{"compound": "Al₃GaN₄", "space_group": "P4̄3m, #215", "method": "WC", "remark": "doubtful: it includes the strain energy of another functional's geometry", "energy of mixing from AlN and GaN in the F-43m structure [meV/atom]": 0.065}